According to PBEsol, Mn incorporated on the P sublattice (MnP) (site 2 of 2) in orthorhombic CdP2 (1 in 16) (remark: doubtful: the moment doesn't fit the electron count, so bands are partly filled on this k-mesh) has a net μ_spin per cell of 3.333 μ_B and a largest single-site spin moment (m_max) of 2.961 μ_B.